First-principles data

| Formula | Space group | System | Theory | Result | experiment |
|---|---|---|---|---|---|
| rhombohedral Y3N2H3 | R-3m, #166 | - | SCAN | mass density 5.42 g/cc; D(E_F) 0.02 per eV per atom | - |
| PdGa5Al3O14 | Cm | - | r2SCAN meta-GGA | mass density 5.26 g/cc; E_coh 5.26 eV atom⁻¹ | - |
| tetragonal Hg3Os4Zr3Hf3 | I4mm, #107 | - | r2SCAN meta-GGA | mass density 14.67 g/cc; energy above the convex hull of competing phases 24 meV atom⁻¹; E_coh 5.89 eV atom⁻¹; D(E_F) 0.44 per eV per atom | - |
| orthorhombic CuYBaTe3 | Cmcm, #63 | - | r2SCAN+rVV10 | mass density 6.03 g/cc; energy above the convex hull of competing phases -35 meV atom⁻¹; E_coh 4.52 eV atom⁻¹ | - |
| tetragonal Zn16Ge7Te32 | P-42m, #111 | no spin | r2SCAN+rVV10 | mass density 5.56 g/cc; E_coh 2.76 eV atom⁻¹ | - |
| tetragonal CrPb26Se27 | I4/mmm, #139 | - | HSEsol | mass density 8.46 g/cc; energy above the convex hull of competing phases 4 meV atom⁻¹ | - |
| rhombohedral ThLaB4C2 | R-3m, #166 | - | r2SCAN meta-GGA | mass density 7.19 g/cc; energy above the convex hull of competing phases 11 meV atom⁻¹; D(E_F) 0.20 per eV per atom | - |
| orthorhombic Mn4As3Te | Cmmm, #65 | - | r2SCAN meta-GGA | mass density 6.09 g/cc; energy above the convex hull of competing phases 104 meV atom⁻¹; E_coh 3.36 eV atom⁻¹; D(E_F) 0.31 per eV per atom | - |
| rhombohedral SiAs2Te4 | R-3m, #166 | - | r2SCAN+rVV10 | mass density 6.07 g/cc; energy above the convex hull of competing phases 112 meV atom⁻¹; E_coh 2.91 eV atom⁻¹; D(E_F) 0.03 per eV per atom | - |
| tetragonal LiAsTeO6 | P4_2nm, #102 | - | r2SCAN+rVV10 | mass density 5.81 g/cc; E_coh 4.11 eV atom⁻¹ | - |
| Cd4ZnS5 | R3m | - | r2SCAN+rVV10 | mass density 4.70 g/cc; energy above the convex hull of competing phases 23 meV atom⁻¹; E_coh 3.04 eV atom⁻¹ | - |
| tetragonal AlGaFeSe4 | I-4, #82 | - | r2SCAN meta-GGA | mass density 4.58 g/cc; energy above the convex hull of competing phases 8 meV atom⁻¹; E_coh 3.75 eV atom⁻¹ | - |
| monoclinic IrRuSbTeS2 | P2_1, #4 | - | r2SCAN+rVV10 | mass density 9.13 g/cc; energy above the convex hull of competing phases 80 meV atom⁻¹; E_coh 4.82 eV atom⁻¹ | - |
| cubic In15Au17Zr16 | I-43m, #217 | - | r2SCAN meta-GGA | mass density 10.04 g/cc; energy above the convex hull of competing phases 33 meV atom⁻¹; E_coh 4.44 eV atom⁻¹; D(E_F) 0.41 per eV per atom | - |
| monoclinic Ta2ZrS7 | P2_1/m, #11 | - | r2SCAN+rVV10 | mass density 5.46 g/cc; energy above the convex hull of competing phases 35 meV atom⁻¹; E_coh 5.69 eV atom⁻¹; D(E_F) 0.10 per eV per atom | - |
| rhombohedral Pd6Ba2Si | R-3m, #166 | - | r2SCAN meta-GGA | mass density 8.80 g/cc; energy above the convex hull of competing phases 42 meV atom⁻¹; E_coh 4.33 eV atom⁻¹; D(E_F) 0.23 per eV per atom | - |
| monoclinic InPtK | P2_1/c, #14 | - | r2SCAN+rVV10 | mass density 6.90 g/cc; energy above the convex hull of competing phases 126 meV atom⁻¹; E_coh 3.52 eV atom⁻¹; D(E_F) 0.33 per eV per atom | - |
| FeNi8Ga3 | P4/mmm | - | r2SCAN meta-GGA | mass density 9.04 g/cc; energy above the convex hull of competing phases 26 meV atom⁻¹; E_coh 4.46 eV atom⁻¹; D(E_F) 0.53 per eV per atom | - |
| tetragonal SnCa2BaCsSb | P4/nmm, #129 | - | r2SCAN+rVV10 | mass density 4.05 g/cc; energy above the convex hull of competing phases 13 meV atom⁻¹; E_coh 3.21 eV atom⁻¹ | - |
| orthorhombic NiScB4 | Pbam, #55 | - | r2SCAN meta-GGA | mass density 4.66 g/cc; energy above the convex hull of competing phases -27 meV atom⁻¹; E_coh 6.18 eV atom⁻¹; D(E_F) 0.29 per eV per atom | - |
| monoclinic Zr5Ge3Te | P2_1/c, #14 | - | r2SCAN meta-GGA | mass density 7.27 g/cc; energy above the convex hull of competing phases 15 meV atom⁻¹; E_coh 5.63 eV atom⁻¹; D(E_F) 0.46 per eV per atom | - |
| monoclinic ordered NiGe0.5Si0.5 | P2_1/m, #11 | - | r2SCAN meta-GGA | mass density 7.18 g/cc; energy above the convex hull of competing phases 30 meV atom⁻¹; E_coh 4.81 eV atom⁻¹; D(E_F) 0.28 per eV per atom | - |
| triclinic K2Si4O9 | P-1, #2 | - | r2SCAN meta-GGA | mass density 2.18 g/cc; energy above the convex hull of competing phases 22 meV atom⁻¹; E_coh 5.88 eV atom⁻¹ | K2Si4O9 (phase not stated): density = 2.335 g/cm³ |
| monoclinic SnSe2 | C2/m, #12 | - | r2SCAN+rVV10 | mass density 5.59 g/cc; E_coh 3.31 eV atom⁻¹; D(E_F) 0.261 per eV per atom | SnSe2 (P-3m1): cohesive energy = 3.03 eV per atom (heats of formation); SnSe2 (trigonal, P-3m1): density = 6.01 g/cm³ |